| Formula | Symmetry | Functional | Result |
|---|---|---|---|
| monoclinic MgSnAs2O8 | C2/m | r2SCAN | rms atomic displacement of magnesium per Cartesian direction at 0 K 0.054 angstrom; rms atomic displacement of tin per Cartesian direction at 0 K 0.032 angstrom; rms atomic displacement of arsenic per Cartesian direction at 0 K 0.034 angstrom; rms atomic displacement of oxygen per Cartesian direction at 0 K 0.056 angstrom |
| trigonal HgAsO3 | P-31m | r2SCAN | rms atomic displacement of mercury per Cartesian direction at 0 K 0.043 angstrom; rms atomic displacement of arsenic per Cartesian direction at 0 K 0.033 angstrom; rms atomic displacement of oxygen per Cartesian direction at 0 K 0.053 angstrom |
| tetragonal ordered Sr0.8Ca0.2S | I4/mmm | r2SCAN+rVV10 | rms atomic displacement of strontium per Cartesian direction at 0 K 0.041 angstrom; rms atomic displacement of calcium per Cartesian direction at 0 K 0.054 angstrom; rms atomic displacement of sulfur per Cartesian direction at 0 K 0.053 angstrom |
| Mg3B7O13F | R3c | r2SCAN | rms atomic displacement of magnesium per Cartesian direction at 0 K 0.051 angstrom; rms atomic displacement of boron per Cartesian direction at 0 K 0.048 angstrom; rms atomic displacement of oxygen per Cartesian direction at 0 K 0.048 angstrom; rms atomic displacement of fluorine per Cartesian direction at 0 K 0.061 angstrom |
| tetragonal yttrium orthoniobate | I4_1/amd | r2SCAN | rms atomic displacement of yttrium per Cartesian direction at 0 K 0.037 angstrom; rms atomic displacement of niobium per Cartesian direction at 0 K 0.034 angstrom; rms atomic displacement of oxygen per Cartesian direction at 0 K 0.064 angstrom |
| orthorhombic CuLaSrS3 | Pnma | r2SCAN | rms atomic displacement of strontium per Cartesian direction at 0 K 0.043 angstrom; rms atomic displacement of lanthanum per Cartesian direction at 0 K 0.036 angstrom; rms atomic displacement of copper per Cartesian direction at 0 K 0.051 angstrom; rms atomic displacement of sulfur per Cartesian direction at 0 K 0.051 angstrom |
| cubic Mg6SiO8 | Fm-3m | r2SCAN | rms atomic displacement of magnesium per Cartesian direction at 0 K 0.047 angstrom; rms atomic displacement of silicon per Cartesian direction at 0 K 0.039 angstrom; rms atomic displacement of oxygen per Cartesian direction at 0 K 0.049 angstrom |
| triclinic SnZnP2O7 | P-1 | r2SCAN | rms atomic displacement of zinc per Cartesian direction at 0 K 0.049 angstrom; rms atomic displacement of tin per Cartesian direction at 0 K 0.043 angstrom; rms atomic displacement of phosphorus per Cartesian direction at 0 K 0.044 angstrom; rms atomic displacement of oxygen per Cartesian direction at 0 K 0.063 angstrom |
| monoclinic PtMgBi2O6 | P2_1/c | r2SCAN | rms atomic displacement of bismuth per Cartesian direction at 0 K 0.031 angstrom; rms atomic displacement of magnesium per Cartesian direction at 0 K 0.050 angstrom; rms atomic displacement of platinum per Cartesian direction at 0 K 0.025 angstrom; rms atomic displacement of oxygen per Cartesian direction at 0 K 0.056 angstrom |
| cubic Al2PdLi | Fm-3m | r2SCAN | rms atomic displacement of lithium per Cartesian direction at 0 K 0.081 angstrom; rms atomic displacement of palladium per Cartesian direction at 0 K 0.038 angstrom; rms atomic displacement of aluminum per Cartesian direction at 0 K 0.052 angstrom |
| Cu2ZnGeSe4 | I-4 | r2SCAN | rms atomic displacement of copper per Cartesian direction at 0 K 0.053 angstrom; rms atomic displacement of zinc per Cartesian direction at 0 K 0.049 angstrom; rms atomic displacement of germanium per Cartesian direction at 0 K 0.041 angstrom; rms atomic displacement of selenium per Cartesian direction at 0 K 0.042 angstrom |
| tetragonal Cu2BaSe2 | I4/mmm | r2SCAN | rms atomic displacement of barium per Cartesian direction at 0 K 0.044 angstrom; rms atomic displacement of copper per Cartesian direction at 0 K 0.060 angstrom; rms atomic displacement of selenium per Cartesian direction at 0 K 0.045 angstrom |